model 3 of the SiO₂/Si(001) interface, Si atom (bonded to 1 F at 1.59 Å, 2 O at 1.62 to 1.63 Å and 1 Si at 2.28 Å; bonded to the added F; 0.4 Å into the amorphous SiO2 from the interface) at a regular Si-Si bond with added 2 F (charge 0; 0.6 Å into the Si from the interface) in a stack / HSE06 ΔSCF (remark: atoms' shifts narrowly missed their lab check; one small model of the interface; atoms move off their sites; the frozen core made Si's shifts 12% too large in test molecules) / defect-induced shift in the Si 2p binding energy of the same atom 1.23 eV